According to rSCAN, triclinic Nb2 O8 Ru1 W1 (P-1, #2) (remark: doubtful: it includes the strain energy of another functional's geometry) has a heat of formation of -2.0 eV/atom.

According to DFT (PBEsol), a substitutional Sb impurity at the Zr site ($\mathrm{Sb_{Zr}}$) in orthorhombic zirconium silicate (Imm2, #44) (under -1.5% of biaxial strain in the (110) plane (on the ordered crystal's own axes), 12.5% Sb) has a unit-cell parameter a of 5.742 Å, a lattice parameter b of 5.897 Å, a unit cell dimension c of 8.120 Å, a ⟨d$_{NN}$⟩ (dopant site, 4-fold coordination) of 1.978 Å and a volume change per atom of -0.823 %.

According to PBE+D3(BJ), a substitutional Br impurity at the S site ($\mathrm{Br_{S}}$) (next to 2 Sn and 1 Zr) in monoclinic S4 Sn1 Zr1 (P2/m, #10) (1 in 16) has a unit-cell parameter a of 5.835 Å, a lattice parameter b of 3.649 Å, a unit cell dimension c of 6.467 Å, a ⟨d$_{NN}$⟩ (dopant site, 3-fold coordination) of 2.859 Å and a volume change per atom of 2.708 %.

According to PW91, orthorhombic In2 S1 Se1 (Pmn2$_1$, #31) (remark: doubtful: it includes the strain energy of another functional's geometry) has a mixing energy relative to InS and InSe in the Pnnm structure of 4.900 meV/atom.

According to DFT-LDA, tetragonal Pt1 Y2 Zn1 (P4/mmm, #123) (remark: doubtful: it includes the strain energy of another functional's geometry) has a heat of formation of -0.8 eV/atom.

According to PBE+D3(BJ), the (110) orthorhombic Ga1 In1 P2 surface (Pmn2$_1$, #31) (10.7 Å film) (remark: doubtful: it includes the strain energy of another functional's geometry) has a specific surface energy of 1.1 J m⁻².

According to DFT (PBEsol), a substitutional Li impurity at the Mg site ($\mathrm{Li_{Mg}}$) in antiperovskite MgCNi$_3$ (25% Li) (remark: doubtful) has a DOS within ~0.4 eV of E$_F$ of 0.669 states/eV per atom.

At the DFT (PBEsol) level, the (001) orthorhombic Cr1 Si6 Ta2 surface (C222, #21) (6.5 Å film) (remark: doubtful) shows a computed energy gap of 0.0 eV.